DFT results

MoOCl4 adsorbed on a full inhibitor layer of bis(dimethylamino)dimethylsilane (bound by SiMe2(NMe2)2 → SiC6H17N2* + ½ H2; 2.0 per nm²), less one molecule per cell, on bare molybdenum(110) (simulation cell cross-section 1.54 nm²) was studied in r2SCAN+rVV10, where its minimum O(molecule)–Mo(surface) distance equals 2.04 Å, its closest Mo···Mo contact between the adsorbed molecule and the surface equals 2.56 Å, its vertical position of the precursor's Mo atom relative to the topmost non-hydrogen atom of the unperturbed layer, positive above equals -2.7 Å and its total Bader charge of the adsorbed molecule equals -2.57 e.

ZrCl₄ on the fluorinated rutile SnO₂(110) surface carrying 4.7 terminal and 4.7 bridging F atoms per nm² (0.78 intact molecules per nm²) was studied in r2SCAN+rVV10 (remark: partly dissociated, with a bond stretched by over 18%; a bond of the surface opens), where its slab deformation energy equals 2.84 eV, its energy cost of distorting the adsorbate from its free geometry to its adsorbed geometry equals 2.03 eV, its ΔE_int of the deformed adsorbate and slab equals -6.30 eV, its non-local van der Waals contribution to the adsorption energy equals -0.48 eV, its zero-point energy change upon adsorption (ΔZPE) equals 0.03 eV and its largest harmonic wavenumber of the adsorbed species equals 406 1/cm.

The reaction Si-N + H2O → Si-OH + H-N of one molecule with one Si-N bond in SiOCN glass (H atomic fraction 11%, model stoichiometry Si₄₀O₄₀N₁₈C₁₀H₁₄) (for one 1.73 Å bond taken as typical, with N (3-fold coordinated by Si, at 116° and 118° to the bond) displaced from the attacked Si (coordinated to 2 O, 1 N and 1 C)) was studied in r2SCAN on r2SCAN+rVV10 geometries (remark: barely checked against measurements; the glass is a bond-switching model; probably about 0.2 eV too low, to judge by coupled cluster on molecules; the attacked bond doesn't fully break; a higher saddle may lie on the way), where its ETS (vs. free gas + empty glass) equals 1.73 eV and its activation barrier ΔE‡ referenced to the molecule's most stable precursor state at the bond equals 2.15 eV.

O–P bond cleavage in PO* to form O* and P* on Ni-terminated δ-Ni₂Si(100) (axis convention b < a < c) was studied in rev-vdW-DF2 (remark: this method missed its lab check), where its transition-state energy relative to the adsorbed reactant equals 0.09 eV.

Within r2SCAN ΔSCF on r2SCAN+rVV10 geometries, a Si atom (in H4NSi3; bonded to 2 H and N, and to 2 Ir of the surface) of reacted trisilylamine (split into H4NSi3 (on Ir and O) and 5 × H (on Ir)) on Ir(111)-(2×2) with 0.25 ML of O in fcc sites (coverage = 0.98/nm2) (remark: not checked against measurements; other products may be lower) is found to have a Si 2p3/2 CLS (reference: Si bonded to 3 H and N in SiH₃(NSi₂H₆) gas, WF of the adsorbate-free surface added) of -1.46 eV, an initial-state part of the Si 2p3/2 shift (relative to Si bonded to 3 H and N in gaseous SiH3(NSi2H6), after adding the adsorbate-free surface's work function) of 1.41 eV and a final-state (screening) part of the Si 2p3/2 shift (relative to Si bonded to 3 H and N in gaseous SiH3(NSi2H6), after adding the adsorbate-free surface's work function) of -2.87 eV.

Within hybrid DFT (HSE06), La- and W-codoped o-ZrO₂ (Pca2₁), La at 6.25% and W at 3.12% of the cation sublattice (zero stress, single Zr₂₉La₂WO₆₄ SQS, single domain, axis 1 ∥ long axis, axis 3 ∥ P (fluorite reference)) (remark: not checked against measurements) is found to have a piezoelectric modulus e33 of -1.53 C/m², a piezoelectric modulus e31 of -2.48 C/m², a piezoelectric modulus e32 of -1.86 C/m², a piezoelectric modulus e15 of -0.43 C/m² and a piezoelectric modulus e24 of 0.56 C/m².

the gas-phase dissociation Rh(MeCp)(C2H4)2⁺ → Rh(C2H4)2⁺ + MeCp was studied in ωB97M-V//ωB97X-D3(BJ) (remark: not checked against measurements; a ground state's spin is unsure), where its dissociation energy at 0 K equals 3.62 eV.

Within LAK on r2SCAN geometries, the 18 Zn atoms in amorphous In-Ga-Zn oxide (In:Ga:Zn = 2:1:1) (defect-free, quenched sample 2) (remark: such values missed their lab check; a learned potential made the glass) is found to have an avg. ⁶⁷Zn QCC magnitude (C_Q, all sites) of 24.7 MHz and a mean abs(C_Q) of ⁶⁷Zn (13 sites, Zn–O CN = 4) of 23.5 MHz.

Within transition-state theory on optB88-vdW//r2SCAN+rVV10 (no better than guessing on published processes), the initial uptake of bis(tert-butylimido)bis(dimethylamido)molybdenum after the inhibitor acetic acid (100 Pa; a layer with a one-molecule gap in each cell wherever it stays) on clean Mo(110) vs. a-Si₃N₄, σ(NH₂) = 4.3 nm⁻², σ(NH) = 4.3 nm⁻² (at 10 Pa precursor) (remark: r2SCAN+rVV10 missed its lab check on sticking probabilities; first steps on ideal surfaces, not a film's selectivity; one patch of a glass that a learned potential made; the limits are for a further step that takes 1 s or no time; the slab has a lower form; this approach missed its lab check on selectivity; uptake on Si3N4 is rough) is found to have a lower limit of log10 of the uptake-rate ratio Mo(110)/Si₃N₄ at 150 °C of 0.8 and an upper end of the range of log10(rate on Mo(110) / rate on Si₃N₄) for uptake at 150 °C of 16.1.

the reaction Ru(CO)₅(gas) + 6 Al(CH₃)₃(gas) ⟶ RuAl₆(solid) + 5 CO(gas) + 18 CH₃(gas) was studied in CCSD(T) with measured sublimation enthalpies and rev-vdW-DF2's formation energy of the solid, where its 298 K reaction enthalpy equals 30.05 eV.

Within scalar-relativistic r2SCAN, a neutral K atom interacting with a neutral Fe atom in vacuum (lab energies for K on stationary Fe, classical scattering off the repulsive wall of the lowest electronic state found) (remark: not checked against measurements) is found to have a nuclear stopping cross-section εn at an incident energy of 170 eV of 252 eV Å², a nuclear stopping cross-section εn at an incident energy of 510 eV of 446 eV Å², a nuclear stopping cross-section εn at an incident energy of 1700 eV of 795 eV Å² and a nuclear stopping cross-section εn at an incident energy of 5100 eV of 1140 eV Å².

Within ωB97M-V/SMD//B3LYP-D4 with 12 explicit outer waters, the aqueous equilibrium [Zn(H2O)6]²⁺ + C2H6O2 ⇌ [Zn(C2H6O2)(H2O)4]²⁺ + 2 H2O (ligand, in any protonation state: ethylene glycol) (remark: this method missed its lab check; the method's mean absolute error on like measurements is 1.8 log units) is found to have a log10 of the association constant at 25 °C of 1.2 and a standard Gibbs free energy change for the reaction at 25 °C of -7.0 kJ/mol.

A Si atom (bonded to 1 H at 1.46 Å, 2 O at 1.62 to 1.76 Å and 1 Si at 2.31 Å; bonded to the added H; 0.2 Å into the Si from the interface) at interstitial H (charge +1; 0.5 Å into the amorphous SiO2 from the interface) in a stack of 1.5% biaxially compressed SiO₂/Si(001) was studied in r2SCAN ΔSCF on HSE06 geometries (remark: atoms' shifts narrowly missed their lab check; one small model of the interface; includes a wider rearrangement of the stack; the frozen core made Si's shifts 12% too large in test molecules), where its Si 2p binding energy shift with respect to the same atom without the defect equals 0.64 eV.

a rearranged form of amorphous InGaZnO4 with OH, after replacing 5.2 OH per nm² by Cl (1.16 nm² cell) was studied in r2SCAN+rVV10 (remark: a rebuilt layer, which a real surface needn't reach; one patch of a glass that a learned potential made), where its mean QTAIM (Bader) atomic charge in the starting surface, surface Zn subsequently bonded to 1 added Cl equals 1.34 e, its mean net atomic charge (Bader) after modification, surface Zn with 1 added Cl neighbours equals 1.28 e, its pre-modification average Zn–O back-bond distance (bonds that remain unbroken) at surface Zn sites that bind 1 added Cl equals 2.009 Å and its mean Zn–O back-bond length after modification, intact back bonds of surface Zn bonded to 1 added Cl equals 1.964 Å.

C incorporated on the Si sublattice (C_{Si}) in titanium disilicide (Cmcm, no. 63) (4c silicon site, first neighbor another silicon atom 2.38 Å away) was studied in RPBE (remark: not checked against measurements), where its formation energy above that of the most favorable C site, at the Ti-rich extreme where the formation energy of a native defect falls to zero equals 0.00 eV, its formation energy above that of the most favorable C site, at the Si-rich extreme where the formation energy of a native defect falls to zero equals 0.69 eV and its formation energy relative to the most stable C site, at the midpoint of the chemical potential range equals 0.00 eV.

An O atom (bonded to 1 Si at 1.61 Å and 1 Ru at 1.99 Å with an angle of 121°; 2.0 Å into the amorphous SiO2 from the electrode's outer plane) in a stack of metal-insulator-metal stack (amorphous SiO₂, Ru(0001) electrodes, O excess of 1.1 atoms/nm²) was studied in DFT (r2SCAN) (remark: one small model of the interface), where its ground-state atoms-in-molecules (AIM) charge on O equals -1.39 e and its electron gain on the core-hole atom in bands within about 1 eV of the Fermi level equals -0.03.

a regular Al-O bond near the interface of Al2O3 on As-terminated In0.5Ga0.5As(001) (1.0 Å into the amorphous Al2O3 from interface 1, the upper As-terminated (001) face of In0.5Ga0.5As against Al2O3, total charge 0, reaction: Al-O + H2O → Al-OH + H-O) was studied in r2SCAN+rVV10 + transition-state theory with a kT/h prefactor (remark: one path at one site in one model; the bonds that change differ from those named; the reactants have a lower arrangement; not checked against measurements), where its log10 of the forward rate constant (s⁻¹) from the ZPE-corrected barrier at 125 °C equals 1.9 and its log10 of the forward rate constant (s⁻¹) from the ZPE-corrected barrier at 400 °C equals 6.6.

Within ωB97M-V/SMD//B3LYP-D4, the Zr-N bond-breaking reaction in wet etching of an oxidized zirconium nitride surface (modeled as the cluster Zr(OH)₃-NHZr(OH)₃) by aqueous HF₂⁻ (3 extra explicit H2O, [etchant] = 1 M, incoming ligand coordinates to the metal first) (remark: this method missed its lab check; rough, as its top isn't a saddle; the metal has fewer neighbors than in many solids, so may react far more easily than its film; the metal may hold too few waters; ωB97M-V's barriers on metals are below measured ones; forms with a further bridge, which can be much lower, were left out) is found to have a gas-phase ΔEel part of the activation Gibbs energy at 25 °C of 98.8 kJ/mol, a solvation part of ΔG_act (continuum model, T = 25 °C) of -21.4 kJ/mol, a ΔZPVE term in ΔG‡ (25 °C) of -6.1 kJ/mol, a finite-temperature enthalpy correction to the Gibbs free energy barrier (without ZPVE) at 25 °C of 3.3 kJ/mol and a −TΔS contribution to ΔG‡ at 25 °C of -8.7 kJ/mol.

the gas-phase ion-pair formation e⁻ + AlCl2(NEt2) → AlCl2⁻ + NEt2⁺ (rearranged) + e⁻ was studied in B2GP-PLYP-D3(BJ)//ωB97X-D3(BJ) (remark: not checked against measurements), where its thermodynamic energy threshold E_thr at 0 K equals 6.81 eV.

A C atom (bonded to H and 2 C; one of 5 alike) of intact adsorbed PhSH on dried non-crystalline SiO₂ with strained, surface-exposed Si and free OH at an areal density of 1.4 nm⁻² (coverage = 0.69/nm2) was studied in PBEsol ΔSCF on r2SCAN+rVV10 geometries (remark: its lab check passed, but had no case like this; one small patch, and a learned potential made the glass; the surface is metastable, as it has a lower form), where its C 1s XPS binding energy referred to the vacuum level of the surface before adsorption and calibrated to a single measured peak equals 290.80 eV.

the reaction Rh(acac)(cod)(g) + 3/4 AlH3(N(CH3)3)(g) → Rh(s) + 3/4 AlH3(g) + CH2CO(g) + 23/4 C2H4(g) + 3/4 HCN(g) + CO(g) (acac: acetylacetonate, cod: 1,5-cyclooctadiene) was studied in CCSD(T) with measured sublimation enthalpies, where its 298 K reaction enthalpy equals 6.58 eV.

Within r2SCAN+rVV10//rev-vdW-DF2, the reaction NbCp(CO)4* + H* → Nb(CO)4* + CpH* on Si-terminated NbSi2(10-12) (remark: this method puts whole depositions too far uphill; the surface itself rearranges) is found to have a reaction energy E_rxn, non-interacting separate adsorbates of -0.65 eV.

Within LAK + Boltzmann transport with a constant mean free path, WC-type zirconium monotelluride (crystal structure from r2SCAN) (remark: the same calculation in r2SCAN missed its lab check; its Fermi surface is small, so slight doping could change this greatly) is found to have an apparent carrier conc. n_Hall at 295 K (from magnitude of avg. RH) of 0.0611 ×10²² cm⁻³ and a Hall mobility per nm of mean free path at 295 K of 6.48 cm² V⁻¹ s⁻¹.

An O monovacancy (V_{O}) in hexagonal lanthana (charge -2, spin 1, on the O site with 4 La at a mean 2.39 Å, about C3v symmetry, nucleus: O with 6 La at 2.64 to 2.84 Å, 5.19 Å from the atom with the most spin, mean of 3 alike) was studied in r2SCAN on HSE06 geometries (remark: in a test radical the isotropic part was over 25% off the all-electron value), where its Fermi contact hyperfine coupling a_iso of ¹⁷O equals 1.97 MHz and its anisotropic ¹⁷O hyperfine coupling constant b (A∥ = a + 2b) equals 0.49 MHz.